DFT results

Q: What does DFT (LDA) give for Si9C8N in Cm (middle pair)?
A: The minimum N–N separation is 4.312 angstrom.

Q: What does DFT-PBE give for Si4O7N in P1 (middle pair)?
A: The minimum N–N separation is 3.531 angstrom.